Calculations on Y2CoS in P21/m with GGA-PBEsol yield an average DOS within approximately ±0.4 eV of the Fermi level of 0.693 states/eV per atom, a degree of spin polarisation around E_F of -15.10 % and a maximum site-projected spin moment of 0.716 μ_B.
Calculations on Hf5 Te4 in I4/m, no. 87 with PET-MAD-S 1.6 (machine-learned potential) yield an E_f of -0.72 eV atom⁻¹.
Calculations on Ge2 Hf1 Ni1 in P4/nmm, no. 129 with SOGGA (remark: doubtful: it includes the strain energy of another functional's geometry) yield an E_f of -0.64 eV atom⁻¹.
Calculations on a (1 0 1) slab of Au2 Ti1 in I4/mmm, no. 139 (thickness t = 15.8 Å) with GGA-PBEsol yield a surface energy per unit area of 2.14 J/m².
Calculations on ordered GeS0.375Se0.375Te0.25 in Cm, no. 8 with r²SCAN+rVV10 yield an E_f of -0.18 eV atom⁻¹.
Calculations on the neutral point defect Ga_P in Ca4 Ga1 P1 in P4/mmm, no. 123 (24-atom supercell) with r²SCAN yield an average DOS within approximately ±0.4 eV of the Fermi level of 0.587 states/eV per atom.
With GGA-PBEsol, we obtain for Lu1 Sc1 Se4 Tl2 in P2/m, no. 10 a hole effective mass m_h* harmonically averaged over directions of 0.213 m0.
With v2-sregTM, we obtain for the neutral point defect Ru_Ti in Ru2 Sn3 Ti3 in P-62m, no. 189 (24-atom supercell) an average DOS within approximately ±0.4 eV of the Fermi level of 0.632 states/eV per atom.